DFT results

At the r²SCAN level, Sb on Zr's site in ZrO2 (space group Pca21) shows a distance from the Sb atom to its nearest neighbour, O (charge +1) of 1.96 Å, a displacement of the Sb atom from the lattice site (charge +1) of 0.14 Å, a distance from the Sb atom to its nearest neighbour, O (charge -1) of 2.08 Å and a displacement of the Sb atom from the lattice site (charge -1) of 0.16 Å. At the DD-RSH-CAM level, a Sb-on-Ta substitution in LiNbO3-type LiO₃Ta shows a distance from the Sb atom to its nearest neighbour, O (charge -2) of 2.15 Å and a displacement of the Sb atom from the lattice site (charge -2) of 0.03 Å. According to HSE06, a Sb-on-Si substitution in HfO₄Si (space group I4₁/amd) (remark: this charge state isn't settled) has a distance from the Sb atom to its nearest neighbour, O (charge -3) of 2.01 Å and a displacement of the Sb atom from the lattice site (charge -3) of 0.92 Å. According to HSE06, a Sb-on-Zn substitution in OZn has a distance from the Sb atom to its nearest neighbour, O (charge +3) of 1.89 Å, a displacement of the Sb atom from the lattice site (charge +3) of 0.03 Å, a distance from the Sb atom to its nearest neighbour, O (charge +2) of 1.96 Å, a displacement of the Sb atom from the lattice site (charge +2) of 0.01 Å, a distance from the Sb atom to its nearest neighbour, O (charge +1) of 2.01 Å and a displacement of the Sb atom from the lattice site (charge +1) of 0.30 Å. According to DD-RSH-CAM, a Sb-on-Be substitution in wurtzite BeO has a distance from the Sb atom to its nearest neighbour, O (charge 0) of 2.05 Å, a displacement of the Sb atom from the lattice site (charge 0) of 0.21 Å, a distance from the Sb atom to its nearest neighbour, O (charge -1) of 2.08 Å, a displacement of the Sb atom from the lattice site (charge -1) of 0.30 Å, a distance from the Sb atom to its nearest neighbour, O (charge -2) of 2.08 Å and a displacement of the Sb atom from the lattice site (charge -2) of 0.34 Å. According to r²SCAN, a Sb-on-Pb substitution in ordered PbZr₀.₅Ti₀.₅O₃ (space group R3m) (substitutional site 3a, coordination number 9 with O ligands, mean bond length at the site 2.77 Å) (remark: this charge state isn't settled) has a distance from the Sb atom to its nearest neighbour, O (charge -1) of 2.11 Å and a displacement of the Sb atom from the lattice site (charge -1) of 0.28 Å. According to HSE06, a Sb-on-Si substitution in α-quartz O₂Si (space group P3₂21) has a distance from the Sb atom to its nearest neighbour, O (charge +1) of 1.83 Å, a displacement of the Sb atom from the lattice site (charge +1) of 0.07 Å, a distance from the Sb atom to its nearest neighbour, O (charge 0) of 1.91 Å, a displacement of the Sb atom from the lattice site (charge 0) of 0.31 Å, a distance from the Sb atom to its nearest neighbour, O (charge -1) of 2.01 Å and a displacement of the Sb atom from the lattice site (charge -1) of 0.72 Å. According to DD-RSH-CAM, a Sb-on-Te substitution in paratellurite (O₂Te) has a distance from the Sb atom to its nearest neighbour, O (charge +1) of 1.85 Å, a displacement of the Sb atom from the lattice site (charge +1) of 0.48 Å, a distance from the Sb atom to its nearest neighbour, O (charge -1) of 1.95 Å and a displacement of the Sb atom from the lattice site (charge -1) of 0.07 Å. According to r²SCAN, a Sb-on-Nb substitution in B-Nb₂O₅ (space group C2/c) (remark: this charge state isn't settled) has a distance from the Sb atom to its nearest neighbour, O (charge +2) of 1.89 Å, a displacement of the Sb atom from the lattice site (charge +2) of 0.16 Å, a distance from the Sb atom to its nearest neighbour, O (charge +1) of 1.94 Å, a displacement of the Sb atom from the lattice site (charge +1) of 0.22 Å, a distance from the Sb atom to its nearest neighbour, O (charge -2) of 2.00 Å and a displacement of the Sb atom from the lattice site (charge -2) of 0.07 Å. At the DD-RSH-CAM level, a Sb-on-Y substitution in cubic O₃Y₂ (substitutional site 8a, coordination number 6 with O ligands, mean bond length at the site 2.28 Å) shows a distance from the Sb atom to its nearest neighbour, O (charge +2) of 2.00 Å, a displacement of the Sb atom from the lattice site (charge +2) of 0.00 Å, a distance from the Sb atom to its nearest neighbour, O (charge 0) of 2.05 Å, a displacement of the Sb atom from the lattice site (charge 0) of 0.03 Å, a distance from the Sb atom to its nearest neighbour, O (charge -2) of 2.23 Å and a displacement of the Sb atom from the lattice site (charge -2) of 0.86 Å. According to DD-RSH-CAM, Sb on Ti's site in cubic SrTiO3 (space group Pm-3m) has a distance from the Sb atom to its nearest neighbour, O (charge +1) of 1.95 Å, a displacement of the Sb atom from the lattice site (charge +1) of 0.00 Å, a distance from the Sb atom to its nearest neighbour, O (charge 0) of 1.94 Å and a displacement of the Sb atom from the lattice site (charge 0) of 0.01 Å. At the r²SCAN level, a Sb-on-Ga substitution in monoclinic Ga₂O₃ (4i lattice site, nearest-neighbour shell of 6 O atoms, mean separation 2.00 Å) (remark: this charge state isn't settled) shows a distance from the Sb atom to its nearest neighbour, O (charge +2) of 1.96 Å, a displacement of the Sb atom from the lattice site (charge +2) of 0.03 Å, a distance from the Sb atom to its nearest neighbour, O (charge +1) of 2.07 Å, a displacement of the Sb atom from the lattice site (charge +1) of 0.05 Å, a distance from the Sb atom to its nearest neighbour, O (charge 0) of 2.17 Å and a displacement of the Sb atom from the lattice site (charge 0) of 0.15 Å. According to HSE06, a Sb-on-Ba substitution in tetragonal perovskite BaO₃Ti (remark: the perfect host is probably unstable at 0 K; this charge state isn't settled) has a distance from the Sb atom to its nearest neighbour, O (charge +3) of 1.97 Å, a displacement of the Sb atom from the lattice site (charge +3) of 0.97 Å, a distance from the Sb atom to its nearest neighbour, O (charge +1) of 2.11 Å and a displacement of the Sb atom from the lattice site (charge +1) of 0.76 Å. At the r²SCAN level, a Sb-on-Sr substitution in Aurivillius-phase Bi₂O₉SrTa₂ (space group Cmc2₁) shows a distance from the Sb atom to its nearest neighbour, O (charge +3) of 1.99 Å, a displacement of the Sb atom from the lattice site (charge +3) of 0.66 Å, a distance from the Sb atom to its nearest neighbour, O (charge +1) of 2.05 Å and a displacement of the Sb atom from the lattice site (charge +1) of 0.54 Å. According to DD-RSH-CAM, a Sb-on-La substitution in hexagonal La₂O₃ (space group P3̄m1) has a distance from the Sb atom to its nearest neighbour, O (charge +2) of 2.01 Å, a displacement of the Sb atom from the lattice site (charge +2) of 0.25 Å, a distance from the Sb atom to its nearest neighbour, O (charge 0) of 2.01 Å and a displacement of the Sb atom from the lattice site (charge 0) of 0.23 Å. According to DD-RSH-CAM, Sb on Al's site in α-Al2O3 (space group R-3c) has a distance from the Sb atom to its nearest neighbour, O (charge -2) of 2.07 Å, a displacement of the Sb atom from the lattice site (charge -2) of 0.78 Å, a distance from the Sb atom to its nearest neighbour, O (charge -4) of 2.05 Å and a displacement of the Sb atom from the lattice site (charge -4) of 0.99 Å.